First-principles data

crystal; space group; system; theory; remark; electronic DOS in a window of about ±0.2 eV centered on the Fermi energy [states/eV per atom]
Al2CuPtTi2; P-6m2, hexagonal; -; r²SCAN; -; 0.804
HfN5Ti2Zr2; Immm, orthorhombic; -; WC; -; 0.408
Ta2Al3; Fdd2; (100) surface, 9.1 Å film; r²SCAN+SOC; -; 0.361
Mo4RhV5; P4/mmm, tetragonal; (101) face, 11.9 Å film; HSE06; -; 0.638
Cu2V; I4/mmm, tetragonal; (110) face, 8.8 Å film; r²SCAN+D3(BJ)-ATM; -; 0.876
CoIrMo2; P4/mmm, tetragonal; (110) face, 3.8 Å film; PBEsol; doubtful; 1.078
CoYb3; Pnma, orthorhombic; (100) face, 7.1 Å film; r²SCAN; doubtful; 7.880
SrZn2InGa; Imm2; -; BLYP; -; 0.345